Simulation summary

Q: What does HSE06 hybrid DFT give for NbTi2C2N (Amm2)?
A: The volume is 10.6 Å³/atom.

Task: estimate the DFT-LDA result for ordered SiTe1.5S0.5 (Cm) (remark: doubtful: the gap is so narrow that the bands may be inverted).
Answer: mean electron effective mass 0.44 m_e

Task: estimate the r2SCAN+D3(BJ)-ATM result for KN3 (R-3m) (+6.75% shear strain between [1-100] and [11-20]).
Answer: lowest optical phonon at the zone centre (negative if imaginary) 123.2 cm⁻¹, mean electronic relative permittivity 2.167 and long-wavelength refractive index (mean over directions) 1.472
As measured, unstrained KN3 (I4/mcm) has an electronic permittivity of 2.3.

Q: What does DFT (PBEsol) give for Zn2SnTe4 (I-4)?
A: The shear modulus (Hill average) is 18.95 GPa, the Young's modulus (Hill average) is 47.66 GPa, the elastic constant C11 is 49.31 GPa, the elastic constant C12 is 26.67 GPa and the elastic constant C13 is 23.72 GPa.

Task: estimate the DFT (PBEsol) result for InGa3NSb3 (Cm).
Answer: volume 22.3 Å³/atom

Q: What does MACE-MPA-0 (machine-learned potential) give for RuAl7 (P2/m)?
A: The volume is 15.4 Å³/atom.

Q: What does r2SCAN meta-GGA give for Al4N3As (R-3m)?
A: The density is 4.328 g/cm³, the mean distance to the nearest neighbour is 2.135 Å, the lattice constant a is 2.872 Å, the lattice constant c is 36.23 Å and the mean distance from the N site to its 6 nearest neighbours is 2.033 Å.

Q: What does PET-OMat-S (machine-learned potential) give for Y3ZnNiCuAl3 (P-6)?
A: The elastic constant C44 is 58.06 GPa, the Poisson's ratio (Hill average) is 0.308, the longitudinal speed of sound in a polycrystal is 4.927 km/s, the transverse speed of sound in a polycrystal is 2.595 km/s and the elastic Debye temperature is 322.2 K.

Task: estimate the HSE06 hybrid DFT result for Ru2Cu2Zn3Cd (Fmmm).
Answer: calculated band gap 0.00 eV

Task: estimate the DFT (PBEsol) result for Ta2Nb2CN (Imm2).
Answer: volume 13.6 Å³/atom

Q: What does PET-OMAD-S (machine-learned potential) give for RbK3Se2 (P-4m2)?
A: The lowest optical phonon at the zone centre (negative if imaginary) is 58.31 cm⁻¹.

Q: What does MS-PBEl give for NaSrGaF6 (P312)?
A: The volume is 15.3 Å³/atom.

Q: What does DFT-LDA give for IrGeTe4 (P-1)?
A: The volume is 25.0 Å³/atom.

Task: estimate the r2SCAN meta-GGA result for KLuSe2 (P-3m1).
Answer: volume 28.2 Å³/atom

Task: estimate the r2SCAN+D3(BJ) result for Sn2SSeTe2 (P3m1) (+1% biaxial strain in the (0001) plane).
Answer: density of states within about 0.2 eV of the Fermi level 0.178 states/eV per atom, energy relative to the unstrained cell 1.698 meV/atom and mean in-plane stress, positive in tension 0.967 GPa

Q: What does DFT (PBEsol) give for K2MgH3F (Immm) (at 4.5 GPa)?
A: The lowest optical phonon at the zone centre (negative if imaginary) is 123.5 cm⁻¹, the mean electronic relative permittivity is 2.934 and the long-wavelength refractive index (mean over directions) is 1.713.

Q: What does HISS give for Ga4C3 (R-3m) (+1.6% biaxial strain in the (0001) plane, other dimensions held)?
A: The calculated band gap is 1.54 eV.

Q: What does SCAN give for L12 Au3Ni (Pm-3m)?
A: The volume is 15.3 Å³/atom.

Q: What does DFT-LDA give for Ga2AlP2As (I-4m2)?
A: The hole mass (harmonic mean over directions) is 0.216 m_e, the shear modulus (Hill average) is 48.08 GPa, the Young's modulus (Hill average) is 121.6 GPa, the elastic constant C11 is 160.3 GPa and the elastic constant C12 is 35.44 GPa.

Task: estimate the DFT (PBEsol) result for YSc2InN4 (I4/mmm) (+2% uniaxial strain along [110], other dimensions held).
Answer: energy relative to the unstrained cell 5.163 meV/atom and uniaxial stress, positive in tension 6.638 GPa

Q: What does LDA (VWN) give for TiNb2Al9 (Fmmm)?
A: The density of states within about 0.4 eV of the Fermi level is 0.288 states/eV per atom.

Task: estimate the r2SCAN meta-GGA result for CaSc2In3 (P2/m).
Answer: volume 24.3 Å³/atom

Q: What does DFT (PBEsol) give for ZnSiAs2 (R3m) (-1% biaxial strain in the (11-20) plane)?
A: The lowest optical phonon at the zone centre (negative if imaginary) is 58.60 cm⁻¹.

Task: estimate the HSE06 hybrid DFT result for In3BP4 (Amm2) (on the lattice of Ga3BP4).
Answer: calculated band gap 0.73 eV

Q: What does DFT (PBEsol) give for La3Y2LuSb3Bi3 (Cm)?
A: The volume is 31.6 Å³/atom.

Task: estimate the DFT-LDA result for BiNbO4 (I4_1/a) (remark: doubtful: it includes the strain energy of another functional's geometry).
Answer: formation energy -2.46 eV/atom

Task: estimate the r2SCAN meta-GGA result for ZnPbSn2P3Sb (P1) (+1% biaxial strain in the (100) plane).
Answer: longest distance from Pb to its first shell of neighbours 2.984 Å and strain normal to the (100) plane -1.422 %

Q: What does r2SCAN+D3(BJ) give for InAlTeS2 (Cm) (remark: doubtful: the cell and its end members may not have kept one structure)?
A: The energy of mixing from InAlS3 and InAlTe3 in the C2/m structure is 58.63 meV/atom.

Q: What does DFT (PBEsol) give for ordered In0.5Al0.5P (P3m1) (at 1 GPa)?
A: The volume is 22.5 Å³/atom.

Task: estimate the MACE-MPA-0 (machine-learned potential) result for Al3InPAsSb2 (Cm).
Answer: longitudinal speed of sound in a polycrystal 4.776 km/s, transverse speed of sound in a polycrystal 2.554 km/s and elastic Debye temperature 283.3 K

Q: What does DFT (PBEsol) give for CrIr3 (Pm-3m) (+3% uniaxial strain along [111])?
A: The volume is 13.8 Å³/atom.

Q: What does DFT (PBEsol) give for Hf2MoPt (P4/mmm)?
A: The density of states within about 0.2 eV of the Fermi level is 0.687 states/eV per atom, the mean Fermi velocity is 4.122 10⁵ m/s, the shear modulus (Hill average) is 71.41 GPa, the Young's modulus (Hill average) is 190.2 GPa, the elastic constant C11 is 285.9 GPa and the elastic constant C12 is 157.3 GPa.